DFT results

| crystal | case | method | remark | ε(-1/-2) − E_VBM, a-Al₂O₃ [eV] |
|---|---|---|---|---|
| interstitial O near the interface of amorphous Al2O3 on amorphous SiO2 | 2.6 Å into the amorphous Al2O3 from interface 1, bonded to 1 Al + 1 Si at charge +1, bonded to 1 Al + 1 Si at charge -2 | r²SCAN | one site in one model; the glass itself may hold the carrier; includes a wider rearrangement of the stack; the defect moves or rebonds away from this site; not converged with the cell's size; an unsure charge correction; its depth differs with its charge; the same calculation in HSE06 missed its lab check | 0.44 |